[PET-MAD-S 1.6 (machine-learned potential)] Ca2MgF6 (I4/mmm): volume = 12.2 Å³/atom
[r2SCAN+D3(BJ)-ATM] YScGe2O7 (C2), biaxially strained by -2.4% in the (001) plane, cell otherwise fixed: calculated band gap = 5.00 eV